Computed values

Q: What does PBEsol give for a neutral Ca vacancy (V_Ca) (next to 12 Ca) in tetragonal La5Ca3 (space group P4/mmm) (lanthanum-rich, 32 atoms/cell)?
A: The formation enthalpy is 1.18 eV.

Task: estimate the PET-OMat-S (machine-learned potential) result for neutral antisite La on the Ga sublattice (La_Ga) (9-fold site) in hexagonal Ga4Pt6La (space group P-6m2) (33-atom cell, chemical potentials of the pure elements) (remark: doubtful: the cell, or its vacuum, may be too small for this result).
Answer: formation enthalpy 1.13 eV